We ran MACE-MPA-0 (machine-learned potential) on NbTi2SiC4 (P3m1) and found that its lowest ω_opt(Γ) (< 0 if imaginary) is 79.76 cm^-1.
We ran DFT-r2SCAN on L12 PtNi3 (Pm-3m) (+1% biaxial strain in the (001) plane) and found that its theoretical density is 12.85 g cm⁻³, its nearest-neighbor distance averaged over all atoms is 2.561 Å, its shortest Pt nearest-neighbour distance is 2.561 Å, its distance from platinum to the furthest atom in its first coordination sphere is 2.587 Å and its strain component in the direction normal to (001) is -1.088 %.
We ran r2SCAN0 on orthorhombic Cu2TlRbI4 (I222) and found that its calculated E_gap is 4.63 eV.
When tetragonal Pt2Mo (I4/mmm) is calculated with DFT-PBEsol, the formation energy from the elements is -0.23 eV/atom.
When orthorhombic Cu3Au3Ti2ZrHf3 (Cmm2) (-1.2% [001] uniaxial strain) is calculated with DFT-PBEsol (remark: without LO-TO splitting), the highest-frequency Γ mode without LO–TO splitting is 255 cm^-1.
We ran DFT-PBEsol on A15 RhNb3 and found that its DOS within ~0.2 eV of E_F is 0.774 states/eV per atom, its VRH shear modulus G is 92.75 GPa, its aggregate Young's modulus Y (VRH) is 244.0 GPa, its elastic stiffness constant C11 is 412.4 GPa, its elastic stiffness constant C12 is 123.8 GPa and its elastic stiffness constant C44 is 68.49 GPa.
We ran N12-SX on monoclinic AlB3PAs3 (Pm) and found that its calculated lowest direct band-gap energy E_dir is 0.982 eV.
When tetragonal ZnTa (P4/mmm) is calculated with DFT-r2SCAN, the volume per atom is 15.8 A^3/atom.
When trigonal Ag2SrSe2 (P-3m1) is calculated with rSCAN, the calculated lowest direct band-gap energy E_dir is 0.933 eV.
When rhombohedral NiGeO3 (R-3) is calculated with DFT-r2SCAN (remark: without LO-TO splitting), the highest-frequency Γ mode without LO–TO splitting is 697 cm^-1.
We ran MACE-MPA-0 (machine-learned potential) on orthorhombic Cr4N (Cmmm) (at a pressure of 2.5 GPa) and found that its volume per atom is 10.3 A^3/atom.
We ran DFT-r2SCAN on PtSi2 (Fm-3m) (remark: without LO-TO splitting) and found that its highest-frequency Γ mode without LO–TO splitting is 302 cm^-1.
When HgZn5Se6 (C222) is calculated with DFT-PBEsol (remark: doubtful), the ε_s is 12.2.
When tetragonal CuW2Ta3 (P4/mmm) is calculated with HSEsol (remark: without LO-TO splitting), the highest-frequency Γ mode without LO–TO splitting is 197 cm^-1.
When tetragonal Al2Ir3Sc (P4/mmm) is calculated with DFT-PBEsol, the volume per atom is 14.3 A^3/atom.
When rhombohedral SrMgF2 (R-3m) is calculated with PET-MAD-S 1.6 (machine-learned potential), the formation energy from the elements is -2.52 eV/atom.
When rhombohedral Ca2AsI (R-3m) is calculated with DFT (LDA) (remark: without LO-TO splitting), the highest-frequency Γ mode without LO–TO splitting is 237 cm^-1.
We ran DFT-r2SCAN on orthorhombic AgAu (Pmma) and found that its volume per atom is 17.4 A^3/atom.
When Ti3Rh (Pm-3m) is calculated with PET-OMat-S (machine-learned potential) (remark: without LO-TO splitting), the highest-frequency Γ mode without LO–TO splitting is 292 cm^-1.
When Sr2Au3Sn (R-3m) is calculated with DFT-r2SCAN, the c-axis resistivity scaling figure of merit (ρ_0λ) is 11.19 10⁻¹⁶ Ω m².
When orthorhombic Ag3Cd2 (Immm) (-4.5% [001] uniaxial strain) is calculated with optB88-vdW, the DOS within ~0.2 eV of E_F is 0.279 states/eV per atom, the strain energy E_s is 8.928 meV atom⁻¹ and the uniaxial normal stress (compression negative) is -3.870 GPa.
When hexagonal ordered W0.75Mo0.25Se2 (P-6m2) (fixed W3MoS8 cell) is calculated with MN12-SX, the calculated lowest direct band-gap energy E_dir is 2.121 eV.
We ran DFT-HSE06 on tetragonal RuCr4 (I4/m) (ε_biax = +2% in the (001) plane, all other strains zero) and found that its calculated E_gap is 0.00 eV.
We ran PET-OMat-S (machine-learned potential) on tetragonal CdLiCsSe2 (I-4m2) (remark: without LO-TO splitting) and found that its highest-frequency Γ mode without LO–TO splitting is 279 cm^-1.